Calculated properties

Q: What does PBE0 give for Te5Se3O18 in R3 (remark: doubtful: it includes the strain energy of another functional's geometry)?
A: The energy of mixing from Te4O9 and Se4O9 in the R-3 structure is -30.83 meV/atom.